At the PBE0-D3(BJ) level, gaseous In(dmae)3 (dmae: 2-dimethylaminoethoxo) shows a shortest In-O distance (centre to ligand) of 2.046 Å, a longest In-O distance (centre to ligand) of 2.077 Å, a shortest In-N distance (centre to ligand) of 2.443 Å, a longest In-N distance (centre to ligand) of 2.612 Å, an intrinsic atomic orbital charge on the central In of 1.15 e and a Bader charge on the central In of 1.88 e.